First-principles data

clean W(110) surface, reaction [C4H9S]* + Zr(NMe2)4 → NMe2* + [C4H9S]Zr(NMe2)3 (Zr(NMe2)4 = tetrakis(dimethylamido)zirconium) at a full inhibitor layer of butanethiol (bound by BuSH → C4H9S* + ½ H2; 6.1 per nm²), less one molecule per cell,, 1.48 nm² supercell, gas pressure 10 Pa
functional: transition-state theory on rev-vdW-DF2//r2SCAN+rVV10
remark: not checked against measurements; from a constrained structure, not a true saddle; the final products' energy is unknown; the reference layer relaxed to a lower form; with estimated vibrations
log10 of the net rate per site in s⁻¹, ignoring competing reactions (150 °C): -66.0
log10 of the net rate per site in s⁻¹, ignoring competing reactions (250 °C): -54.7
log10 of the net rate per site in s⁻¹, ignoring competing reactions (350 °C): -47.1

product state of O-H* + Ru(dmpd)2 → O-Ru(dmpd)* + Hdmpd on amorphous HfO2 with 6.7 OH per nm², H2 adsorbed, simulation cell cross-section 1.19 nm²
functional: ωB97M-V//r2SCAN+rVV10
remark: not checked against measurements; one patch of a glass that a learned potential made; the precursor's own reaction is doubtful
molecular adsorption energy (negative if bound): -0.37 eV

amorphous SiO2 with 4.1 OH per nm², reaction [C2F3O2]* + HfCp(NMe2)3 → NMe2* + [C2F3O2]Hf(C5H5)(NMe2)2 (HfCp(NMe2)3 = (cyclopentadienyl)tris(dimethylamido)hafnium) at a full inhibitor layer of CF3COOH (bound by CF3COOH + OH* → C2O2F3* + H2O; 3.4 per nm²), less one molecule per cell,, 1.45 nm² cell
functional: optB88-vdW//r2SCAN+rVV10
remark: not checked against measurements; one patch of a glass that a learned potential made; the slab has a lower form
transition-state energy (relative to the separated reactants): 0.45 eV
activation barrier (from the adsorbed state): 1.55 eV
reaction energy (from the separated reactants to the adsorbed products): -1.76 eV
reaction energy (from the separated reactants to the separated products): -0.79 eV

bare Cu(111), reaction Mo(NtBu)2(NMe2)2 → C12H29MoN4* + H* (by C-H scission; Mo(NtBu)2(NMe2)2 = bis(tert-butylimido)bis(dimethylamido)molybdenum), 1.48 nm² cell, gas at 10 Pa
functional: transition-state theory on r2SCAN+rVV10
remark: this method missed its lab check on sticking probabilities; assumes that the H is carried off
log10 of the net rate per site in s⁻¹, ignoring competing reactions (150 °C): 2.1
log10 of the net rate per site in s⁻¹, ignoring competing reactions (250 °C): 3.8
log10 of the net rate per site in s⁻¹, ignoring competing reactions (350 °C): 2.8
log10 of the net rate per site in s⁻¹, ignoring competing reactions (450 °C): 1.8